DFT results

## PbSnO2 (Pma2, orthorhombic), biaxially strained by +2% in the (001) plane, cell otherwise fixed
rev-vdW-DF2 results
mean nearest-neighbour (NN) spacing: 2.165 Å
distance from tin to the closest atom in its first coordination shell: 2.113 Å
longest center-to-vertex distance in the Sn coordination polyhedron: 2.452 Å